BeB2O4 in Cc by r²SCAN, quasi-harmonic to first order → r²SCAN orientation-averaged coefficient of linear thermal expansion at room temperature 3.0 ppm/°C, linear thermal expansivity α averaged from 300 K to 1000 K using the r2SCAN meta-GGA 5.7 ppm/°C, r2SCAN Grüneisen parameter γ at room temperature 0.81, constant-volume thermal pressure coefficient at room temperature from the r2SCAN functional 2.15 MPa/K
AlB2InO6 in R-3 by r²SCAN, quasi-harmonic to first order → r²SCAN orientation-averaged coefficient of linear thermal expansion at room temperature 5.4 ppm/°C, linear thermal expansivity α averaged from 300 K to 1000 K using the r2SCAN meta-GGA 7.0 ppm/°C, r2SCAN Grüneisen parameter γ at room temperature 1.12, constant-volume thermal pressure coefficient at room temperature from the r2SCAN functional 3.01 MPa/K, r2SCAN a-axis CTE at room temperature 2.9 ppm/°C, linear thermal expansion coefficient along the b axis at room temperature (r2SCAN) 2.9 ppm/°C
Ga2S2Th3 in R-3m by r²SCAN, quasi-harmonic to first order → r²SCAN orientation-averaged coefficient of linear thermal expansion at room temperature 9.7 ppm/°C, linear thermal expansivity α averaged from 300 K to 1000 K using the r2SCAN meta-GGA 10.2 ppm/°C, r2SCAN Grüneisen parameter γ at room temperature 1.83, constant-volume thermal pressure coefficient at room temperature from the r2SCAN functional 3.14 MPa/K
AgInS2 in R-3m by r²SCAN, quasi-harmonic to first order → r²SCAN orientation-averaged coefficient of linear thermal expansion at room temperature 20.9 ppm/°C, r2SCAN Grüneisen parameter γ at room temperature 2.37, constant-volume thermal pressure coefficient at room temperature from the r2SCAN functional 4.64 MPa/K
Cs2Te in Fm-3m by r²SCAN+rVV10, quasi-harmonic to first order → r²SCAN orientation-averaged coefficient of linear thermal expansion at room temperature 23.5 ppm/°C, r2SCAN Grüneisen parameter γ at room temperature 1.16, constant-volume thermal pressure coefficient at room temperature from the r2SCAN functional 0.82 MPa/K
BCN in P2/m by r²SCAN, quasi-harmonic to first order → r²SCAN orientation-averaged coefficient of linear thermal expansion at room temperature 1.6 ppm/°C, linear thermal expansivity α averaged from 300 K to 1000 K using the r2SCAN meta-GGA 3.8 ppm/°C, r2SCAN Grüneisen parameter γ at room temperature 0.80, constant-volume thermal pressure coefficient at room temperature from the r2SCAN functional 1.88 MPa/K
Co3Mo4Si5 in Amm2 by r²SCAN, quasi-harmonic to first order → r²SCAN orientation-averaged coefficient of linear thermal expansion at room temperature 7.9 ppm/°C, linear thermal expansivity α averaged from 300 K to 1000 K using the r2SCAN meta-GGA 8.7 ppm/°C, r2SCAN Grüneisen parameter γ at room temperature 2.05, constant-volume thermal pressure coefficient at room temperature from the r2SCAN functional 6.11 MPa/K
F2HLi6N6Tc3 in P6_3/mcm by r²SCAN, quasi-harmonic to first order → r²SCAN orientation-averaged coefficient of linear thermal expansion at room temperature 12.6 ppm/°C, r2SCAN Grüneisen parameter γ at room temperature 1.50, constant-volume thermal pressure coefficient at room temperature from the r2SCAN functional 4.89 MPa/K, r2SCAN a-axis CTE at room temperature 8.4 ppm/°C, linear thermal expansion coefficient along the b axis at room temperature (r2SCAN) 8.4 ppm/°C, r²SCAN linear thermal expansion coefficient αc at room temperature 20.8 ppm/°C